DFT results

Within r2SCAN, MgUB2O7 (Pbcm, orthorhombic) is found to have a vibrational contribution to the free energy at 50 K of 95 meV atom⁻¹, a vibrational contribution to the free energy at 100 K of 94 meV atom⁻¹, a vibrational contribution to the free energy at 200 K of 85 meV atom⁻¹, a vibrational contribution to the free energy at 298 K of 71 meV atom⁻¹, a vibrational contribution to the free energy at 600 K of -5 meV atom⁻¹ and a vibrational contribution to the free energy at 1000 K of -156 meV atom⁻¹.